ordered Y2Hf0.5Zr0.5C3 (space group C2/m, No. 12) by PET-MAD-S 1.6 (machine-learned potential) => speed of sound (shear waves, polycrystal) 3.582 km/s, θ_D from elastic constants 477.5 K
TiHf5Zr3 (space group P-62m, No. 189) by PET-OMAD-S (machine-learned potential) => speed of sound (shear waves, polycrystal) 2.013 km/s, θ_D from elastic constants 242.6 K